According to r2SCAN on r2SCAN+rVV10 geometries, a surface Ir atom (bonded to O and 9 Ir, and to I of the adsorbate; 1.2 Å below the adsorbate-free surface's top heavy atom; one of 2 alike) beside intact adsorbed TiI4 on Ir(111) with a quarter monolayer of O adsorbed at fcc hollows in a (2×2) pattern (at a coverage of 0.98/nm²) (remark: at best metastable, as a reacted form is lower; a bond of the surface opens) has an initial-state Bader charge of Ir (no core hole) of 0.21 e and a Bader atomic charge q(Ir) in the core-hole final state, hole charge counted of 0.05 e.
At the TASK on r2SCAN+rVV10 geometries level, a shorted Hf0.5Zr0.5O2-based FeCAP (Pca21 phase, (111) orientation) with Ir(111) electrodes (6 cation planes thick, ordered alloy, fcc Ir strained to fit the film, abrupt single-domain model, polarization counted from cubic fluorite, with 1/2 F added for each outermost cation at its top interface, polarized away from the top interface) (remark: the same calculation in HSE06 missed its lab check) shows an EC − EF at the interface that the polarisation points away from of 2.80 eV, a φBn at the interface where P points from the film into the electrode of 2.76 eV, a depth of the valence-band maximum below the electrode Fermi level (P away from the interface) of 2.51 eV and a hole barrier height for polarization directed toward the interface of 2.55 eV.
According to HSE06 ΔSCF on r2SCAN+rVV10 geometries, an O atom (in CO2; bonded to C; accepting an H bond from N) of reacted CO2 (turned into CH2NO2 (with NH2 from the slab, on Al)) on NH2/NH3-terminated AlN(0001) (3:1, one adsorbate on each top Al atom) (at a coverage of 1.00/nm²) (remark: its lab check passed, but had no case like this; the slab has an unscreened polarization field; the slab's own field lowers the top's lines by roughly 0.55 eV against the substrate's; other products may be lower) has an O 1s binding energy (referenced to the vacuum level of the adsorbate-free surface, calibrated to one measured line) of 535.42 eV.
According to r2SCAN+rVV10, a vacuum-separated Hf0.5Zr0.5O2 (101) slab containing 6 cation planes and constructed from the tetragonal structure (space group P42/nmc) (indexed on a 3.6 × 3.6 × 5.2 Å cell, Hf and Zr in alternate planes, with 2 H2O taken up on each face, doped with 1 Si for Hf per 45 Å² cell, dopants in the second cation layer at the face with the higher vacuum level before doping) (remark: this method missed its lab check) has an energy change on moving Si from the middle of the film to this site (negative if favorable) of -0.403 eV per Si.
According to ωB97M-V/C-PCM//B3LYP-D4, the reaction of SiHF2-SiH3 with H2O2/HF in water (Si-Si bond oxidation, silicon cluster model) (multi-step oxidation pathway, 3 extra explicit waters, 1 mol L⁻¹ pre-associated etchant) (remark: this method missed its lab check) has a Gibbs free energy of association of the separated reactants into the reactant complex at 25 °C of 20.2 kJ/mol, a free energy ΔG of the reaction intermediate referenced to infinitely separated reactants (adduct, 25 °C) of 43.2 kJ/mol, a relative Gibbs energy of transition state 2 (separated reactants = 0), formation of 2 Si–O bonds, cleavage of Si–Si and O–O, 25 °C of 68.9 kJ/mol and a product-complex free energy at 25 °C, referenced to the free reactants of -544.7 kJ/mol.
At the B3LYP-D4/C-PCM level, Si–C bond cleavage by HF in the low-k organosilicate cluster model Si(OH)3-CH3 in aqueous solution (with 4 extra explicit water molecules and 1 M etchant, via an associative route) (remark: this method missed its lab check) shows a G(top) − G(bottom) at 25 °C for the two points that set the ωB97M-V barrier of 185.3 kJ/mol.
At the r2SCAN+rVV10 level, wurtzite AlN with Be on 12.5% of the cation sites and Sn on 12.5% of the cation sites (stress-free, one quasi-random Al36Be6Sn6N48 cell, lowest unconstrained path found for polarization reversal in 48 formula units) (remark: not checked against measurements) shows a polarization reversal barrier of 72.7 meV per formula unit.
At the DD-r2SCAN level, La on Hf's site in HfZrO4 [Pc] (net spin 3 μB at charge +2 and 2 μB at charge +1) (remark: the same atoms are lower as another defect; the spin is unsure; such values missed their lab check) shows a vertical optical emission energy, conduction band to defect, charge +2 before capture of 4.21 eV.